DFT results

According to BLYP, Li2CdSiSe2Te2 (Fmm2, no. 42) (remark: doubtful) has a hole conductivity effective mass (directional harmonic mean) of 0.812 m_0.
At the r2SCAN+D3(BJ)-ATM level, Y4Te3Se2S2 (C2) (remark: doubtful) shows a hole conductivity effective mass (directional harmonic mean) of 0.710 m_0.
According to vdW-DF-cx, RbK4AuAs2 (R-3m, no. 166) (remark: doubtful) has a hole conductivity effective mass (directional harmonic mean) of 0.847 m_0.
At the mBJ level, Ca3HgF8 (Pm-3m, no. 221) shows a hole conductivity effective mass (directional harmonic mean) of 2.916 m_0.
At the PBEsol level, ordered Ga0.5Al0.5Sb (I-42d, no. 122) shows a hole conductivity effective mass (directional harmonic mean) of 0.105 m_0, a shear modulus (VRH average) of 30.15 GPa, a modulus of elasticity (Hill average) of 75.99 GPa, an elastic stiffness constant C11 of 81.01 GPa, an elastic stiffness constant C12 of 38.84 GPa and an elastic stiffness constant C13 of 38.78 GPa.
According to N12, CsAgO2 (Pmmm, no. 47) (remark: doubtful) has a hole conductivity effective mass (directional harmonic mean) of 2.084 m_0.
At the optB88-vdW level, KCaI2Br (Cmcm) shows a hole conductivity effective mass (directional harmonic mean) of 1.051 m_0.
At the vdW-DF-cx level, TlMgZnBO3Br2 (R3, no. 146) shows a hole conductivity effective mass (directional harmonic mean) of 2.458 m_0.
At the PBEsol level, InGa5P6 (R3, no. 146) shows a hole conductivity effective mass (directional harmonic mean) of 0.242 m_0, a shear modulus (VRH average) of 47.69 GPa, a modulus of elasticity (Hill average) of 119.5 GPa, an elastic stiffness constant C11 of 150.3 GPa and an elastic stiffness constant C12 of 52.93 GPa.
At the r2SCAN level, K2CaCd2Te4 (C2/m, no. 12) shows a hole conductivity effective mass (directional harmonic mean) of 0.593 m_0.
According to r2SCAN, NaIrSSe (R3m, no. 160) has a hole conductivity effective mass (directional harmonic mean) of 0.930 m_0.
According to WC, InGa3Al2N6 (Pmm2, no. 25) has a hole conductivity effective mass (directional harmonic mean) of 0.606 m_0.
According to r2SCAN-L, BeCu2SnSe2S2 (C2, no. 5) has a hole conductivity effective mass (directional harmonic mean) of 0.333 m_0 and an alloy formation enthalpy from the I-4 parent compounds BeCu2SnSe4 and BeCu2SnS4 of 6.936 meV/atom.
According to r2SCAN, ordered RbTa0.5Nb0.5O3 (Amm2, no. 38) (remark: doubtful) has a hole conductivity effective mass (directional harmonic mean) of 1.487 m_0.
At the r2SCAN level, Be2SnZn2S5 (Imm2, no. 44) shows a hole conductivity effective mass (directional harmonic mean) of 0.690 m_0.
At the optB88-vdW+U level, Co4Sb3AsS4 (P1, no. 1) (remark: doubtful) shows a hole conductivity effective mass (directional harmonic mean) of 0.358 m_0.